Computed values

## Sr3CrN3 (space group P6_3/m), under 5 GPa
DFT-LDA results
density of states within about 0.4 eV of the Fermi energy: 0.339 states/eV per atom